DFT results

According to r²SCAN, ordered Zn2Ge0.5Si0.5O4 (I-4) (under uniaxial strain of +2% in the [110] direction) has an energy difference ΔE with respect to the unstrained lattice of 1.699 meV/atom and a uniaxial stress σ (positive in tension) of 2.374 GPa.

At the GFN1-xTB (tight binding) level, InGa4AlP6 (R3) (biaxial ε∥ = +1%, (0001) plane) shows an energy difference ΔE with respect to the unstrained lattice of 2.190 meV/atom and a half-trace of the in-plane stress tensor (compression negative) of 1.505 GPa.

According to MACE-MPA-0 (machine-learned potential), NdIr3B2 (P6/mmm) (under uniaxial strain of +1.2% in the [11-20] direction) has an energy difference ΔE with respect to the unstrained lattice of 1.923 meV/atom and a uniaxial stress σ (positive in tension) of 3.669 GPa.

At the SevenNet-0 (machine-learned potential) level, nickeline (NiAs) (P63/mmc) (biaxial ε∥ = -2.4%, (0001) plane) shows an energy difference ΔE with respect to the unstrained lattice of 10.05 meV/atom and a half-trace of the in-plane stress tensor (compression negative) of -4.614 GPa.

According to SevenNet-0 (machine-learned potential), beta′-NbRu (under uniaxial strain of +0.5% in the [110] direction) has an energy difference ΔE with respect to the unstrained lattice of 0.052 meV/atom and a uniaxial stress σ (positive in tension) of 0.198 GPa.

According to MACE-MPA-0 (machine-learned potential), a free-standing 2D crystal of VSe2 (in-plane εxx = εyy = +1.5%) (remark: not the ground state) has an energy difference ΔE with respect to the unstrained lattice of 3.431 meV/atom and an average in-plane stress (tensile positive) of 1.098 N/m.

At the MACE-MPA-0 (machine-learned potential) level, Mg2TiGeO6 (R3) (biaxial ε∥ = +1%, (0001) plane) shows an energy difference ΔE with respect to the unstrained lattice of 2.516 meV/atom and a half-trace of the in-plane stress tensor (compression negative) of 3.861 GPa.

At the PET-MAD-S 1.6 (machine-learned potential) level, Sc3InN4 (R-3m) (-4.5% uniaxial strain along [0001], other dimensions held) shows an energy difference ΔE with respect to the unstrained lattice of 30.65 meV/atom and a uniaxial stress σ (positive in tension) of -19.40 GPa.

According to GGA-PBEsol, ordered InGa0.5Al0.5O3 (Cm) (shear strain of +1.12% between the [100] and [010] directions) has an energy difference ΔE with respect to the unstrained lattice of 0.299 meV/atom and a shear stress τ of 0.698 GPa.

At the GGA-PBEsol level, ordered AlAs0.5Sb0.5 (P3m1) (biaxial ε∥ = -3%, (0001) plane) shows an energy difference ΔE with respect to the unstrained lattice of 20.67 meV/atom and a half-trace of the in-plane stress tensor (compression negative) of -4.380 GPa.

According to r²SCAN, ordered Si1.5Ge0.5C (Cc) ((001) biaxial strain, ε∥ = +2.4%, ε⊥ = 0) has an energy difference ΔE with respect to the unstrained lattice of 19.14 meV/atom and a half-trace of the in-plane stress tensor (compression negative) of 9.202 GPa.

At the PET-OMAD-S (machine-learned potential) level, RbBSe3 (P21/c) (biaxial ε∥ = -0.8%, (100) plane) shows an energy difference ΔE with respect to the unstrained lattice of 0.362 meV/atom and a half-trace of the in-plane stress tensor (compression negative) of -0.302 GPa.

According to r²SCAN, sinoite (Si2N2O) (biaxial ε∥ = +3%, (001) plane) has an energy difference ΔE with respect to the unstrained lattice of 25.43 meV/atom and a half-trace of the in-plane stress tensor (compression negative) of 11.41 GPa.

At the rSCAN level, B3 BeSe (under uniaxial strain of -3.6% in the [111] direction) shows an energy difference ΔE with respect to the unstrained lattice of 12.09 meV/atom and a uniaxial stress σ (positive in tension) of -6.271 GPa.

At the GGA-PBE level, BeGa2O4 (P21/m) (+3.6% biaxial strain in the (001) plane, other dimensions held) shows an energy difference ΔE with respect to the unstrained lattice of 28.03 meV/atom and a half-trace of the in-plane stress tensor (compression negative) of 10.00 GPa.

According to PBE+D3(BJ), ordered W0.5Mo0.5SSe (Cm) (biaxial ε∥ = -0.5%, (100) plane) has an energy difference ΔE with respect to the unstrained lattice of 0.867 meV/atom and a half-trace of the in-plane stress tensor (compression negative) of -1.309 GPa.

According to rigid-ion Morse (force field), MgZn2O3 (Cm) (uniaxial ε_[010] = +2%, ε⊥ = 0) has an energy difference ΔE with respect to the unstrained lattice of 2.804 meV/atom and a uniaxial stress σ (positive in tension) of 3.784 GPa.

According to GGA-PBE, cubic InN (under uniaxial strain of -1% in the [111] direction) has an energy difference ΔE with respect to the unstrained lattice of 1.054 meV/atom and a uniaxial stress σ (positive in tension) of -1.920 GPa.

According to GGA-PBEsol, NaInS2 (R-3m) (biaxial ε∥ = +3%, (0001) plane) has an energy difference ΔE with respect to the unstrained lattice of 13.76 meV/atom and a half-trace of the in-plane stress tensor (compression negative) of 3.392 GPa.

According to PET-OMAD-S (machine-learned potential), a free-standing 2D crystal of CuSnO2 (in-plane εxx = εyy = +2.4%) has an energy difference ΔE with respect to the unstrained lattice of 12.88 meV/atom and an average in-plane stress (tensile positive) of 2.279 N/m.

According to SevenNet-l3i5 (machine-learned potential), alpha-PbO2-type MgH2 (biaxial ε∥ = -1%, (001) plane) has an energy difference ΔE with respect to the unstrained lattice of 0.550 meV/atom and a half-trace of the in-plane stress tensor (compression negative) of -0.889 GPa.

According to PET-OMAD-S (machine-learned potential), W2MoO9 (Cmmm) (biaxial ε∥ = +0.75%, (001) plane) has an energy difference ΔE with respect to the unstrained lattice of 2.276 meV/atom and a half-trace of the in-plane stress tensor (compression negative) of 3.212 GPa.

At the PET-OMat-S (machine-learned potential) level, ScVGe4 (F222) (biaxial ε∥ = -0.5%, (010) plane) shows an energy difference ΔE with respect to the unstrained lattice of 0.668 meV/atom and a half-trace of the in-plane stress tensor (compression negative) of -1.282 GPa.

According to GGA-PBEsol, Ba4ScSbTa2O12 (P4/mmm) (uniaxial ε_[110] = +2%, ε⊥ = 0) (remark: doubtful) has an energy difference ΔE with respect to the unstrained lattice of 5.136 meV/atom.